According to r²SCAN with semicore states, an O atom (bonded to 1 In, 1 Ga and 1 Zn at 1.81 to 2.09 Å) in amorphous InGaZnO4 with a low mass density of 5.24 g cm⁻³ (melt-quench model no. 7, without defects) (remark: such values missed their lab check; a learned potential made the glass) has a ¹⁷O quadrupole coupling constant (C_Q) of 5.12 MHz. According to HSE06 on r²SCAN geometries, an O atom (bonded to 2 In, 1 Ga and 1 Zn at 2.03 to 2.13 Å) in amorphous indium gallium zinc oxide with an atomic ratio of In:Ga:Zn = 2:2:1 (melt-quench model no. 6, without defects) (remark: such values missed their lab check; a learned potential made the glass; the sign means little, as η is near 1) has a ¹⁷O quadrupole coupling constant (C_Q) of -2.55 MHz. At the r2SCAN level, an O atom (bonded to 3 In and 1 Zn; 3.67 Å from the defect) at an O vacancy holding one H (charge -1; as H on metal; the missing O was bonded to 1 In and 2 Ga; nearest metals Zn at 1.7 Å, In at 1.8 Å, In at 2.3 Å, In at 2.4 Å and Ga at 3.5 Å) in amorphous indium gallium zinc oxide with an atomic ratio of In:Ga:Zn = 4:1:1 (remark: such values missed their lab check; a learned potential made the glass; metals trap two of the electrons, and in HSE06 such forms are almost never as stable as charge +1) shows a ¹⁷O quadrupole coupling constant (C_Q) of 2.12 MHz and an EFG tensor asymmetry of 0.36. At the HSE06 on r²SCAN geometries level, an O atom (bonded to 2 In and 2 Ga at 1.89 to 2.45 Å) in amorphous indium gallium zinc oxide with an atomic ratio of In:Ga:Zn = 2:1:1 (melt-quench model no. 3, without defects) (remark: such values missed their lab check; a learned potential made the glass) shows a ¹⁷O quadrupole coupling constant (C_Q) of 3.27 MHz.